First-principles data

compound; symmetry; method; result
VCu2KSe4; Ama2; r2SCAN shifted to the HSE06 gap; "a-axis refractive index at 589 nm 3.24; refractive index n along [010] at λ = 589 nm 3.28; refractive index along the c axis at 589 nm 3.33"
PuSrNa2Br8; P2/m; r2SCAN+rVV10 shifted to the HSE06 gap; "real part of the refractive index at 589 nm with the electric field 43° off the a axis 2.02; refractive index n along [010] at λ = 589 nm 2.04; n (λ = 589 nm, E at 45° to c) 2.09"
MgCs3H5; I4/mcm; r2SCAN shifted to the HSE06 gap; "refractive index at 589 nm (E ⊥ c) 1.73; refractive index along the c axis at 589 nm 1.74"
Cd2K3Cl7; I4/mmm; r2SCAN+rVV10 shifted to the HSE06 gap; "refractive index at 589 nm (E ⊥ c) 1.71; refractive index along the c axis at 589 nm 1.72"
Cs3Pr(PO4)2; P-3m1; r2SCAN shifted to the HSE06 gap; "refractive index at 589 nm (E ⊥ c) 1.69; refractive index along the c axis at 589 nm 1.67"
C14H19N3; P21; r2SCAN+rVV10 shifted to the HSE06 gap; "real part of the refractive index at 589 nm with the electric field 33° off the a axis 1.65; refractive index n along [010] at λ = 589 nm 1.75; n (λ = 589 nm, E at 38° to c) 1.75"
Ga2FeSe2S2; C2; r2SCAN shifted to the HSE06 gap; "principal refractive index at 589 nm (12° from b) 2.39; real part of the refractive index at 589 nm with the electric field 64° off the a axis 2.42; n (λ = 589 nm, E at 20° to c) 2.43"
BaSb; P-6m2; r2SCAN+rVV10 shifted to the HSE06 gap; "refractive index at 589 nm (E ⊥ c) 3.08; refractive index along the c axis at 589 nm 3.35"